Within r²SCAN, the Cᵢ defect in Zr₃SiO₈ (I-42m, no. 121) is found to have an effective volume of one added carbon atom of 15.4 Å³ and a net cell magnetic moment change ΔM for one added C atom of 0.00 μ_B. The Cᵢ defect in In₂AlN₃ (Cmc2₁, no. 36) was studied in r²SCAN, where its effective volume of one added carbon atom equals 15.3 Å³ and its net cell magnetic moment change ΔM for one added C atom equals 1.93 μ_B. The Cᵢ defect in CrN₂ (P6₃/mmc, no. 194) was studied in r²SCAN, where its effective volume of one added carbon atom equals 13.0 Å³ and its net cell magnetic moment change ΔM for one added C atom equals 2 μ_B. Within r²SCAN, the Cᵢ defect in ZnBeGe₂N₄ (I-4, no. 82) is found to have an effective volume of one added carbon atom of 13.5 Å³ and a net cell magnetic moment change ΔM for one added C atom of 0.00 μ_B. The Cᵢ defect in Ca₂NiPtP₂ (Pmc2₁, no. 26) was studied in r²SCAN, where its effective volume of one added carbon atom equals 14.7 Å³ and its net cell magnetic moment change ΔM for one added C atom equals 0.00 μ_B.